{"formula": "orthorhombic FeAuO3", "sg": "Pnma, #62", "xc": "r2SCAN+U", "average volume per atom [Å3/atom]": 11.6}
{"formula": "tetragonal Ba9Hg2Se9", "sg": "I4/mmm, #139", "case": "neutral vacancy on the Se sublattice (VSe), Se-rich growth conditions", "xc": "r2SCAN+rVV10", "energy of formation [eV]": 3.30}
{"formula": "cubic SrCu7O12", "sg": "Im-3, #204", "xc": "r²SCAN", "shear modulus of elasticity [GPa]": 77, "modulus of elasticity [GPa]": 205}
{"formula": "hexagonal CaMgTeSe", "sg": "P63mc, #186", "xc": "r2SCAN+rVV10", "magnetization M [μ_B/atom]": 0.00}